Compound & Case & Method & DOS near E_F (about ±0.2 eV) [states/eV per atom] \\
\hline
Sc & (111)-oriented film, about 8 Å thick & DFT (r2SCAN) & 2.092 \\